{"formula": "gas-phase reaction Cu(hfac)2(OH2) → Cu(hfac)2 + H2O", "case": "hfac: hexafluoroacetylacetonato", "xc": "a collision-limit estimate on ωB97M(2)//PBE0-D3(BJ)", "remark": "not checked against measurements", "upper bound on log10(k∞/s⁻¹) at 200 °C": 12.1, "upper bound on log10(k∞/s⁻¹) at 300 °C": 12.8}
{"formula": "gas-phase reaction Cu(acac)(C2H4) → Cu(acac) + C2H4", "case": "acac: acetylacetonato", "xc": "a collision-limit estimate on r2SCAN-D4//PBE0-D3(BJ)", "remark": "not checked against measurements", "upper bound on log10(k∞/s⁻¹) at 200 °C": -3.2, "upper bound on log10(k∞/s⁻¹) at 300 °C": 0.5, "upper bound on log10(k∞/s⁻¹) at 400 °C": 3.2}